DFT results

1. sinoite (disilicon dinitride oxide), Zn substitutional on Si (Zn_Si), energetically preferred configuration in each charge state: HSEsol (remark: not checked against measurements) relaxation volume at charge -2, Fermi level at the top of the valence band 14.4 Å3, relaxation volume ΔV_rel of the -2 charge state, Fermi energy at the conduction band edge -4.5 Å3, dΔE_f/dε for (001) in-plane biaxial strain (positive in tension), q = -2, εF = 0 at the VBM -224 meV/%, linear coefficient of E_f(ε) for uniaxial stress in the [100] direction, ε > 0 in tension, charge state -2, εF at the VBM -123 meV/%